1. the reaction Ir(acac)2* + H* → Ir(acac)* + Hacac* on Ir(211), Hacac: acetylacetone (enol), acac: acetylacetonate: rev-vdW-DF2 (remark: the saddle is only one stage's, and another may be higher; the barrier may be far too high, as the path may not begin at the reactant's lowest pose; DFT didn't follow the whole path) Ir–O distance in the transition state, breaking bond 2.27 Å, oxygen-hydrogen distance in the activated complex (bond being formed) 1.34 Å, modulus of the imaginary harmonic frequency of the transition structure on a rigid slab 1444 cm-1, q<sub>ads</sub>(TS), net Bader charge -0.29 e, ZPE correction to E<sub>a</sub>,fwd -0.06 eV